Computed values

an isolated Re adatom on Fe(100) was studied in RPBE, where its shortest distance to an Fe atom at the most stable adsorption site equals 2.39 Å, its z_ad − z_top(clean) at the lowest-energy site equals 1.33 Å, its Bader charge at the lowest-energy site equals -0.43 e and its absolute value of the Hirshfeld-projected spin moment on the adatom, most stable site equals 0.04 μB.